DFT results

rev-vdW-DF2 predicts that the reaction chd* → cyclo[CH2CHCHCHCHCH]* + H* on Ru(0001) precovered with 1.9 (MeCp) per nm² (1.59 nm² cell, chd: 1,3-cyclohexadiene) (remark: this method missed its lab check on clean surfaces' barriers; the clean surface's cell may differ in width) has an ETS(covered) − ETS(clean), both relative to the gas phase of 0.58 eV. optB88-vdW//rev-vdW-DF2 gives the elementary step H2* → 2 H* on the Al/Rh-terminated (110) surface of RhAl bearing 8.9 preadsorbed CH3 per nm² (surface cell area 1.01 nm²) (remark: the same calculation in rev-vdW-DF2 missed its lab check on clean surfaces' barriers; getting through the layer probably has a higher barrier; it binds differently on the clean surface) an ETS(covered) − ETS(clean), both relative to the gas phase of 0.60 eV. rev-vdW-DF2 gives the reaction CoCp(CO)2* → CoCp(CO)* + CO* on Si-terminated CoSi2(111) precovered with 8.1 Cl per nm² (surface cell area 1.49 nm²) (remark: this method missed its lab check on clean surfaces' barriers; the surface itself rearranges; it binds differently on the clean surface) an ETS(covered) − ETS(clean), both relative to the gas phase of 1.54 eV. RPBE//rev-vdW-DF2 predicts that H2O2* → 2 OH* at an Rh(111) surface covered beforehand by 1.9 (EtCp) per square nanometre (surface cell area 1.57 nm²) (remark: the clean surface's cell may differ in width; the clean surface's value is doubtful) has an ETS(covered) − ETS(clean), both relative to the gas phase of 0.05 eV.